Task: estimate the rev-vdW-DF2 result for a bilayer of GaSe-type Ga2SSe (S-Ga-Ga-Se from the bottom) on PtSe2 in AbC BaaB stacking (site letters run upward, cations lowercase and anions uppercase, layers constrained to equal in-plane lattice constants) (remark: not checked against measurements; sensitive to the choice of valence shells).
Answer: energy relative to AbC AccA stacking -3.97 meV per unit cell and interlayer separation measured between the facing planes of atoms 3.036 Å

Task: estimate the r2SCAN+rVV10 result for a bilayer of GaSe-type GaInSe2 (Se-Ga-In-Se from the bottom) on SnSe2 in AbC CbbC stacking (site letters run upward, cations lowercase and anions uppercase, layers constrained to equal in-plane lattice constants) (remark: not checked against measurements).
Answer: energy relative to AbC AccA stacking 78.36 meV per unit cell, interlayer separation measured between the facing planes of atoms 3.907 Å and change in electrostatic potential from the bottom vacuum to the top vacuum -228.9 mV